{"compound": "NaYbS2", "space_group": "#166", "system": "(11-20)-oriented surface, d_slab = 5.9 Å", "method": "HSEsol", "remark": "4f levels left out", "ionisation energy [eV]": 5.25}